DFT results

With r2SCAN+rVV10, we obtain for HfCl4 adsorbed on a full inhibitor layer of phenylphosphonic acid (bound by PhPO3H2 + OH* → PC6H5O3* + H* + H2O; 3.3 per nm²), less one molecule per cell, on amorphous HfO2 with 6.7 OH per nm² (1.19 nm² cell) (remark: one patch of a glass that a learned potential made) a shortest hafnium–oxygen distance, from the molecule to the surface of 2.34 angstrom, a shortest chlorine–hafnium distance, from the molecule to the surface of 2.68 angstrom, a smallest separation between an Hf atom of the molecule and an O atom of an inhibitor of 2.12 angstrom, a height of the precursor Hf atom above the topmost heavy atom of the undisturbed layer of -2.7 angstrom and a total Bader charge of the adsorbed molecule of -0.07 e.
With transition-state theory on r2SCAN+rVV10, we obtain for the reaction Mn(iPr-amd)2 → Mn(iPr-amd)* + iPr-amd* (Mn(iPr-amd)2 = bis(N,N'-diisopropylacetamidinato)manganese) at a full inhibitor layer of aniline (bound by aniline → C6H6N* + ½ H2; 4.5 per nm²) on bare TiN(100) (1.78 nm² cell, gas at 10 Pa) (remark: not checked against measurements; a structure isn't fully relaxed; a surface atom is drawn up, over an unknown barrier; from a constrained structure, not a true saddle; with estimated vibrations) a log10 of the prefactor of the reaction from the adsorbed state in s⁻¹ at 250 °C of 12.1 and a log10 of the rate constant from the adsorbed state in s⁻¹ at 250 °C of -59.8.